CdO4Y2 (space group Fd-3m) / GGA-PBE / net moment 0.00 μB/atom
NpCoSi2 (space group Cmcm) / GGA-PBE / net moment 0.00 μB/atom
FeO10Sr9 (space group C2/m) / r2SCAN+U / net moment 0.00 μB/atom
YPt2Tl (space group Pmma) / r2SCAN meta-GGA / net moment 0.00 μB/atom
Sr2AuBi (space group Fm-3m) / r2SCAN+rVV10 / net moment 0.00 μB/atom
HgMnWBr7 (space group C2/m) / r2SCAN+U+rVV10 / net moment 0.50 μB/atom
O2SSc2 (space group P-3m1) / r2SCAN meta-GGA / net moment 0.00 μB/atom
Ge3La2Zn (space group P6/mmm) / r2SCAN meta-GGA / net moment 0.00 μB/atom
SrAg (space group Pm-3m) / r2SCAN meta-GGA / net moment 0.00 μB/atom
Au2CdHfO4 (space group P2/m) / HSE06+D3 / net moment 0.00 μB/atom
BIn3Zr5 (space group P63/mcm) / GGA-PBEsol / net moment 0.00 μB/atom
Ca2NO3P (space group Pnma) / r2SCAN meta-GGA / net moment 0.00 μB/atom
O2Si (space group R-3) / r2SCAN meta-GGA / net moment 0.00 μB/atom
NaBiW2O8 (space group I-4) / r2SCAN meta-GGA / net moment 0.00 μB/atom
anatase-type O2Sn / HSE06 hybrid DFT / net moment 0.00 μB/atom
B5Mn3W2 (space group Amm2) / r2SCAN meta-GGA / net moment 0.75 μB/atom
Sr3CrO5 (space group P4/mmm) / r2SCAN+U / net moment 0.00 μB/atom
Cs3Sn3SiCl13 (space group Pm) / HSEsol / net moment 0.00 μB/atom
Cu5Ge2S7 (space group C2) / GGA-PBE / net moment 0.00 μB/atom
tetragonal AgO / r2SCAN meta-GGA / net moment 0.00 μB/atom
F6LiMoV (space group R3) / r2SCAN+U / net moment 0.00 μB/atom
B4Mn2Mo (space group Immm) / r2SCAN meta-GGA / net moment 0.61 μB/atom
Lu2Ni5Zn12 (space group R-3m) / r2SCAN meta-GGA / net moment 0.00 μB/atom
Be2La2O4Te (space group C222) / GGA-PBE / net moment 0.00 μB/atom
KO6TaW (space group Cm) / r2SCAN meta-GGA / net moment 0.00 μB/atom
BrCl2PbRb (space group P4/mbm) / r2SCAN+rVV10 / net moment 0.00 μB/atom
CoHHfSi (space group P4/nmm) / r2SCAN meta-GGA / net moment 0.00 μB/atom
NaBaBO3 (space group C2/m) / GGA-PBE / net moment 0.00 μB/atom
AlBCu2S4 (space group I-4) / GGA-PBE / net moment 0.00 μB/atom
PdRhTe (space group Pnma) / r2SCAN meta-GGA / net moment 0.00 μB/atom
Ba2CoO5 (space group Cmcm) / r2SCAN+U / net moment 0.12 μB/atom
Cd2HRh (space group P4/mmm) / r2SCAN meta-GGA / net moment 0.00 μB/atom